[MS-PBEl] V2GeSi3 (space group Amm2): electronic DOS in a window of about ±0.2 eV centered on the Fermi energy = 0.410 states/eV per atom
[GGA-PBEsol] Zr2VTiSi4 (space group Pm): Debye temperature (elastic) = 566.0 K
[PET-OMat-S (machine-learned potential)] Ni5In (space group C2/m, no. 12): incompressibility = 168 GPa
[r²SCAN] ordered MgSe0.4Te0.6 (space group I-4m2, no. 119): average volume per atom = 31 Å3/atom
[BEEF-vdW] MnGaP2O8 (space group C2, no. 5): maximum atom-resolved spin moment = 3.591 μ_B
[GGA-PBEsol] CdBiAs (space group P3m1, no. 156): calculated VBM–CBM gap = 0.0 eV
[GGA-PBEsol] Y2Co4AlGa3 (space group Amm2): Debye temperature (elastic) = 345.1 K
[r²SCAN+D4] CsBrF2 (space group Pnnm, no. 58): average volume per atom = 27 Å3/atom
[WC] MgZrNi2 (space group Amm2): electronic DOS in a window of about ±0.2 eV centered on the Fermi energy = 0.712 states/eV per atom
[OFR2] Ag3CuAl2 (space group P3m1): electronic DOS in a window of about ±0.2 eV centered on the Fermi energy = 0.262 states/eV per atom
[HSE12s+SOC] TaRh (space group Pnma, no. 62): electronic DOS in a window of about ±0.2 eV centered on the Fermi energy = 0.321 states/eV per atom
[DFT-LDA] CuIn5 (space group P4/mmm), on the lattice of AuIn5: electronic DOS in a window of about ±0.2 eV centered on the Fermi energy = 0.434 states/eV per atom